First-principles data

HSE06 predicts that Y substituting for Ca in cubic CaSiO3 perovskite (Pm-3m) (7.14% Y) (remark: doubtful: the cell's symmetry or starting geometry may have kept it from a lower structure) has a computed largest Eg near the Fermi energy of 5.539 eV.
HSE06 predicts that neutral Vac_Pb (site 1 of 3) in SrPb₃Ti₄O₁₂ (No. 38) (40-atom supercell) (remark: doubtful: it relaxed to a cell whose proportions differ from the given one's by over 8%) has a computed largest Eg near the Fermi energy of 1.818 eV and a computed HOMO-LUMO gap of 1.818 eV.
r2SCAN50 gives P_S (site 3 of 3) in In₇GaSe₅S₃ (No. 156) (1 out of 12) (remark: doubtful) a computed largest Eg near the Fermi energy of 2.163 eV.
DSH predicts that Au substituting for Mg in MgSeO4 (Pnma) (1 in 8) has a computed largest Eg near the Fermi energy of 5.499 eV, a computed HOMO-LUMO gap of 5.499 eV, a net μ_spin per cell of 1 μ_B and a largest atomic spin magnetic moment of 0.669 μ_B.